Computed values

Q: What does DFT-PBE give for In2Ag (R3m) (at 2 gigapascals)?
A: The relative change in volume ΔV/V0 is -4.129 %.

Task: estimate the DFT-PBEsol result for VZnSm2O6 (P4/mmm).
Answer: spin polarisation in the vicinity of the Fermi level 94.80 % and maximum local spin moment 5.269 Bohr magnetons

Task: estimate the DFT (LDA) result for PbHfBa2O6 (P4/mmm).
Answer: shear modulus (VRH average) 91.38 GPa, aggregate Young's modulus Y (VRH) 230.2 GPa, Poisson's ratio (Voigt–Reuss–Hill average) 0.260, aggregate compressional wave velocity VP 5.708 km s⁻¹ and vt (polycrystal) 3.252 km s⁻¹

Task: estimate the PBEsol+U result for a free-standing 2D crystal of SnGeRhVTe6 (biaxial strain ε∥ = +4.8%).
Answer: calculated VBM–CBM gap 0.69 eV